A Zr atom (in C9H17N2O3Zr; bonded to 2 N and 5 C, and to O of the surface) of the adsorbed product of the step O-Zr(C5H5)(NMe2)2* + O3 → O-Zr(C5H5)(NMe2)(NMeCH2-OOOH)* (earlier: ZrCp(NMe2)3 binds at O-H and loses NMe2 as HNMe2) on OH-terminated α-cristobalite SiO₂(101) bearing 4.9 single Si–OH groups per square nanometer (coverage 0.61 per nm²) was studied in HSE06 ΔSCF on r²SCAN+rVV10 geometries (remark: its lab check passed, but had no case like this; its calibration, in a metal, may not carry over; the product may have lower forms; less sure for a transition metal in a compound), where its BE(Zr 3d5/2) relative to E_vac of the surface prior to adsorption (single-line experimental calibration) equals 186.77 eV.
A surface Zr atom (bonded to 6 O, and to O of the adsorbate; 1.4 Å below the adsorbate-free surface's top heavy atom; one of 2 alike) beside reacted hexafluoroacetylacetone (enol) (split into C5HF6O2 (on Zr) and H (on O)) on clean (1̄11) face of ZrO₂ in the monoclinic phase (coverage 0.75 per nm²) was studied in HSE06 ΔSCF on r²SCAN+rVV10 geometries (remark: its lab check passed, but had no case like this; its calibration, in a metal, may not carry over; other products may be lower; less sure for a transition metal in a compound), where its BE(Zr 3d5/2) relative to E_vac of the surface prior to adsorption (single-line experimental calibration) equals 186.88 eV.